Within rev-vdW-DF2, the band of the O-H stretch of hydrogen-bonded OH bonded to Si (one mode per cell) at the reacting site after the step O-Mo(NMe2)3* → O-MoH(NMe2)2* + MeN=CH2 (earlier: Mo(NMe2)4 binds at O-H and loses NMe2 as HNMe2) on α-cristobalite SiO2(101) with a single-silanol density of 4.9 nm⁻² (cell area 1.6 nm²) (remark: the product may have lower forms) is found to have a mean bond distance of the stretching bonds of 0.990 Å.